First-principles data

Compound; Case; Functional; Remark; Result
gaseous SiH2(C2H4); name: (ethylene)dihydridosilicon; PBE0-D3(BJ)//ωB97X-D3(BJ); not checked against measurements; "IP_vert 9.18 eV; adiabatic IP 8.31 eV"
gaseous InCl2(NH3); name: amminedichloroindium; PBE0-D3(BJ)//ωB97X-D3(BJ); not checked against measurements; "IP_vert 8.09 eV; adiabatic IP 6.99 eV; electron affinity (vertical) 1.82 eV; adiabatic electron affinity EA_ad 2.62 eV; VDE of the anion 3.35 eV"
gaseous TaCl4(NC4H8); name: tetrachloro(pyrrolidino)tantalum; r²SCAN-D4//ωB97X-D3(BJ); not checked against measurements; "IP_vert 9.08 eV; adiabatic IP 8.11 eV; adiabatic electron affinity EA_ad 1.74 eV; VDE of the anion 2.06 eV"
gaseous MgI2; name: magnesium diiodide; r²SCAN-D4//ωB97X-D3(BJ); this method's mean absolute error is over its lab check's limit; IP_vert 9.12 eV
gaseous Si(NMe2)(OMe)2; name: (dimethylamido)dimethoxosilicon; CCSD(T)//ωB97X-D3(BJ); not checked against measurements; "IP_vert 7.06 eV; adiabatic IP 5.58 eV; electron affinity (vertical) 0.42 eV; adiabatic electron affinity EA_ad 1.29 eV; VDE of the anion 2.14 eV"
gaseous MoO2F2; name: difluorodioxomolybdenum; CCSD(T)//ωB97X-D3(BJ); not checked against measurements; "IP_vert 12.62 eV; adiabatic IP 12.25 eV; electron affinity (vertical) 0.91 eV; adiabatic electron affinity EA_ad 2.02 eV; VDE of the anion 2.67 eV"
gaseous ZnMe(iBu); name: isobutyl(methyl)zinc; PBE0-D3(BJ)//ωB97X-D3(BJ); -; IP_vert 8.65 eV
gaseous WCl2(NH2); name: amidodichlorotungsten; ωB97M-V//ωB97X-D3(BJ); not checked against measurements; "IP_vert 8.03 eV; electron affinity (vertical) 0.97 eV"
gaseous PdI; name: palladium monoiodide; ωB97M-V//ωB97X-D3(BJ); "not checked against measurements; includes a large, rough spin-orbit shift"; "IP_vert 8.66 eV; adiabatic electron affinity EA_ad 2.18 eV"
gaseous Al(C5Me5); name: (pentamethylcyclopentadienyl)aluminium; r²SCAN-D4//ωB97X-D3(BJ); not checked against measurements; "IP_vert 7.11 eV; adiabatic IP 6.78 eV"
gaseous CrS3; name: chromium trisulfide; B2GP-PLYP-D3(BJ)//ωB97X-D3(BJ); not checked against measurements; "IP_vert 9.82 eV; adiabatic IE with rearrangement upon ionization 7.80 eV; adiabatic electron affinity EA_ad 3.48 eV"
gaseous nPrOH; name: 1-propanol; ωB97M-V//ωB97X-D3(BJ); -; "IP_vert 10.50 eV; adiabatic IP 9.74 eV"
gaseous PF2Cl; name: chlorodifluorophosphine; CCSD(T)//ωB97X-D3(BJ); -; IP_vert 11.43 eV
gaseous SiHF; name: fluorosilylene; B2GP-PLYP-D3(BJ)//ωB97X-D3(BJ); -; "IP_vert 9.59 eV; adiabatic IP 9.32 eV; adiabatic electron affinity EA_ad 0.68 eV"
gaseous MnO(OH); name: hydroxooxomanganese; r²SCAN-D4//ωB97X-D3(BJ); not checked against measurements; "IP_vert 9.48 eV; adiabatic IP 8.92 eV; electron affinity (vertical) 1.77 eV; adiabatic electron affinity EA_ad 1.94 eV; VDE of the anion 2.08 eV"
gaseous Ru(acac)2(CO); name: bis(acetylacetonato)(carbonyl)ruthenium; ωB97M-V//ωB97X-D3(BJ); not checked against measurements; "IP_vert 7.30 eV; adiabatic IP 6.97 eV; adiabatic electron affinity EA_ad 1.07 eV"